Calculated properties

La3ZnAlO7 (space group P63) / DFT-r2SCAN / mass density: 6.18 g/cm3 / energy relative to competing phases: 62 meV atom⁻¹ / cohesive energy Ec: 6.31 eV per atom
Hg2 Os2 Zr3 (space group I4/mmm) / DFT-r2SCAN / mass density: 12.87 g/cm3 / energy relative to competing phases: 32 meV atom⁻¹ / cohesive energy Ec: 5.29 eV per atom / total DOS at the Fermi energy: 0.53 per eV per atom
NaSr5GdMg5O12 (space group P21/m) / DFT-r2SCAN / mass density: 4.87 g/cm3 / energy relative to competing phases: 106 meV atom⁻¹ / cohesive energy Ec: 5.23 eV per atom
B4 Co1 Ga2 In1 O12 (space group R-3) / DFT-r2SCAN / mass density: 5.15 g/cm3 / energy relative to competing phases: 24 meV atom⁻¹ / cohesive energy Ec: 5.79 eV per atom
Tl2WO6 (space group P321) / r²SCAN+U / mass density: 9.55 g/cm3 / energy relative to competing phases: 36 meV atom⁻¹
Cu5 Hf8 Pb2 (space group P4₂/mnm) / DFT-r2SCAN / mass density: 12.56 g/cm3 / energy relative to competing phases: 292 meV atom⁻¹ / cohesive energy Ec: 4.95 eV per atom / total DOS at the Fermi energy: 0.99 per eV per atom
Ge4 Si3 Sn1 (space group P-43m) / r²SCAN+rVV10 / mass density: 4.50 g/cm3 / energy relative to competing phases: 57 meV atom⁻¹ / cohesive energy Ec: 4.21 eV per atom
Al1 Pd2 (space group I4/mmm) / DFT-r2SCAN / mass density: 9.26 g/cm3 / energy relative to competing phases: 28 meV atom⁻¹ / cohesive energy Ec: 4.73 eV per atom / total DOS at the Fermi energy: 0.33 per eV per atom [measured: Al1 Pd2 (Pnma): density 9.339 g/cm³ (X-ray)]
Ba24Zr3RuO31S (space group P4mm) / DFT-r2SCAN / mass density: 5.54 g/cm3 / energy relative to competing phases: 86 meV atom⁻¹ / cohesive energy Ec: 5.55 eV per atom
Co1 Ga2 Ir1 (space group Fm-3m) / DFT-r2SCAN / mass density: 12.44 g/cm3 / energy relative to competing phases: 33 meV atom⁻¹ / cohesive energy Ec: 4.73 eV per atom / total DOS at the Fermi energy: 0.25 per eV per atom
Co2 Mo3 Si3 (space group Cmcm) / DFT-r2SCAN / mass density: 7.88 g/cm3 / energy relative to competing phases: 90 meV atom⁻¹ / cohesive energy Ec: 5.38 eV per atom / total DOS at the Fermi energy: 0.47 per eV per atom
Ba5 O2 Sb2 (space group P4/mmm) / r²SCAN+rVV10 / mass density: 5.36 g/cm3 / energy relative to competing phases: 42 meV atom⁻¹ / cohesive energy Ec: 4.49 eV per atom
Ga1 Ni1 Si1 (space group Pnma) / DFT-r2SCAN / mass density: 6.39 g/cm3 / energy relative to competing phases: 80 meV atom⁻¹ / cohesive energy Ec: 4.35 eV per atom / total DOS at the Fermi energy: 0.22 per eV per atom
half-Heusler TiCoSb (space group F-43m) / DFT-r2SCAN / mass density: 7.57 g/cm3 / energy relative to competing phases: -280 meV atom⁻¹ / cohesive energy Ec: 4.64 eV per atom
KMgB3O6 (space group C2221) / DFT-r2SCAN / mass density: 1.95 g/cm3 / energy relative to competing phases: 95 meV atom⁻¹ / cohesive energy Ec: 6.06 eV per atom
Co1 Cu10 Si1 (space group I4/mmm) / DFT-r2SCAN / mass density: 8.67 g/cm3 / energy relative to competing phases: 61 meV atom⁻¹ / cohesive energy Ec: 4.05 eV per atom / total DOS at the Fermi energy: 0.31 per eV per atom